Computed values

When La3BiN (P63/mmc) is calculated with r2SCAN+rVV10, the bulk modulus is 59 GPa.